With r²SCAN shifted to the HSE06 gap, we obtain for orthorhombic Nd₂NCl₃ (space group Pbcn, orthorhombic) (remark: 4f levels left out) an E_onset (direct absorption, α = 1/μm) of 4.62 eV, a calculated absorption onset relative to the band gap of 0.17 eV, an E_onset (direct absorption, α = 10/μm) of 4.86 eV, an α_direct at λ = 589 nm of 0.00 per μm and a η_max of an ideal 0.5 μm thick solar cell (direct transitions only) of 0.0 %. Calculations on CsKGeS3 (space group C2/m) with r²SCAN+rVV10 shifted to the HSE06 gap yield an E_onset (direct absorption, α = 1/μm) of 3.68 eV, a calculated absorption onset relative to the band gap of 0.33 eV, an E_onset (direct absorption, α = 10/μm) of 4.33 eV, an α_direct at λ = 589 nm of 0.00 per μm and a η_max of an ideal 0.5 μm thick solar cell (direct transitions only) of 0.5 %. With r²SCAN+rVV10 shifted to the HSE06 gap, we obtain for monoclinic C₁₃H₁₂Cl₂O₅ (space group P2₁, monoclinic) an E_onset (direct absorption, α = 1/μm) of 4.00 eV, a calculated absorption onset relative to the band gap of 0.16 eV, an E_onset (direct absorption, α = 10/μm) of 4.04 eV, an α_direct at λ = 589 nm of 0.00 per μm and a η_max of an ideal 0.5 μm thick solar cell (direct transitions only) of 0.0 %. With r²SCAN+U shifted to the HSE06 gap, we obtain for O3-sodium chromite an E_onset (direct absorption, α = 1/μm) of 5.12 eV, a calculated absorption onset relative to the band gap of 0.27 eV, an E_onset (direct absorption, α = 10/μm) of 5.33 eV, an α_direct at λ = 589 nm of 0.00 per μm and a η_max of an ideal 0.5 μm thick solar cell (direct transitions only) of 0.0 %. Calculations on tetragonal CdRbCsCl₄ (space group I4mm, tetragonal) with r²SCAN+rVV10 shifted to the HSE06 gap yield an E_onset (direct absorption, α = 1/μm) of 5.10 eV, a calculated absorption onset relative to the band gap of 0.54 eV, an E_onset (direct absorption, α = 10/μm) of 5.60 eV, an α_direct at λ = 589 nm of 0.00 per μm and a η_max of an ideal 0.5 μm thick solar cell (direct transitions only) of 0.0 %. With r²SCAN+rVV10 shifted to the HSE06 gap, we obtain for monoclinic BaHI₂ (space group C2/m, monoclinic) an E_onset (direct absorption, α = 1/μm) of 5.12 eV, a calculated absorption onset relative to the band gap of 0.53 eV, an E_onset (direct absorption, α = 10/μm) of 5.33 eV, an α_direct at λ = 589 nm of 0.00 per μm and a η_max of an ideal 0.5 μm thick solar cell (direct transitions only) of 0.0 %. With r²SCAN+rVV10 shifted to the HSE06 gap, we obtain for triclinic C₁₄H₂₀O₄ (space group P-1, triclinic) an E_onset (direct absorption, α = 1/μm) of 6.03 eV, a calculated absorption onset relative to the band gap of 0.10 eV, an E_onset (direct absorption, α = 10/μm) of 6.90 eV, an α_direct at λ = 589 nm of 0.00 per μm and a η_max of an ideal 0.5 μm thick solar cell (direct transitions only) of 0.0 %. With r²SCAN+U shifted to the HSE06 gap, we obtain for triclinic V₃CrMg₂O₁₁ (space group P-1, triclinic) an E_onset (direct absorption, α = 1/μm) of 3.79 eV, a calculated absorption onset relative to the band gap of 0.06 eV, an E_onset (direct absorption, α = 10/μm) of 4.29 eV, an α_direct at λ = 589 nm of 0.00 per μm and a η_max of an ideal 0.5 μm thick solar cell (direct transitions only) of 0.3 %.